Calculated properties

Within PBEsol, In2AlGaAs4 [Pm] (+1% uniaxial strain along [100]) is found to have an atomic volume of 25.4 Å3/atom.
PbSnTe2 [R-3m] was studied in PBE, where its atomic volume equals 33.9 Å3/atom.
Within SevenNet-0 (machine-learned potential), Fe2PtNi [R-3m, #166] is found to have an atomic volume of 13.0 Å3/atom.
ordered NiGe0.5Si0.5 [Pmm2, #25] (under uniaxial strain of +3% in the [100] direction) was studied in PBEsol, where its atomic volume equals 12.1 Å3/atom.
Al4Bi2AsSb [P-42m] was studied in rSCAN, where its atomic volume equals 29.1 Å3/atom.
Within PBEsol, ilmenite-type MnNiO3 [R-3, #148] (-0.8% (11-20) biaxial strain) is found to have an atomic volume of 8.9 Å3/atom.
CuLi2Sb [Fm-3m, #225] was studied in PBE+D4, where its atomic volume equals 15.3 Å3/atom.
Within PBEsol, MgZnTe2 [R-3m] is found to have an atomic volume of 24.3 Å3/atom.